Simulation summary

crystal	space group	method	remark	ΔE_f [eV/atom]
intermetallic Ta4Pt5Zn	P4/mmm, No. 123	GAM	doubtful: it includes the strain energy of another functional's geometry	-0.48
CoTaNbSe6	Cm	rev-vdW-DF2	-	-0.63